[finite-field PBEsol] α-cristobalite SiO2(101) with 4.9 single silanols per nm², those unreacted O-H bonds that were held in place (6 per cell) around the step O-MoOCl3* + H2S → O-MoOCl2(SH)* + HCl (earlier: MoOCl4 binds at O-H and loses Cl as HCl), 1.6 nm² cell (remark: not checked against measurements; each bond is taken as a local mode): ΣI_IR of their stretches (before the step, E ∥ surface normal) = 280 km/mol
[finite-field PBEsol] otherwise H-covered Ge(110), those unreacted Ge-H bonds that were held in place (9 per cell) around the step GeH3* → GeH* + H2(g) (at two bonded surface atoms (Ge-GeH3 and Ge-H)), 1.4 nm² cell (remark: not checked against measurements; the product may have lower forms; each bond is taken as a local mode): total infrared stretching intensity after the reaction step, polarised perpendicular to the surface = 96 km/mol